Calculated properties

A (110)-oriented surface of NaCuC₂ [P4/mmm, tetragonal] (15.8 Å film) was studied in HSE06, where its CBM depth below vacuum equals 3.60 eV.
A (001)-oriented surface of KCuS [Pnma, orthorhombic] (6.2 Å film) was studied in HSE06, where its CBM depth below vacuum equals 1.17 eV.
Within BEEF-vdW, a (100)-oriented surface of LuCoH₃ [Cmcm, orthorhombic] (7.1 Å film) is found to have a CBM depth below vacuum of 3.30 eV.
Within r2SCAN, the (001) surface of BaCrO4 [Cmcm] (7.9 Å film) is found to have a CBM depth below vacuum of 4.31 eV.